{"formula": "hydroxylated α-Al2O3(0001) (15.3 bridging OH/nm²)", "case": "surface Al atom (bonded to 5 O; 1.4 Å below the adsorbate-free surface's top heavy atom) beside intact adsorbed SnF4, areal coverage of 0.73 per square nanometer", "xc": "r²SCAN+rVV10", "remark": "at best metastable, as a reacted form is lower; a bond of the surface opens", "shortest bond length Al-O [Å]": 1.78, "longest bond length Al-O [Å]": 1.91}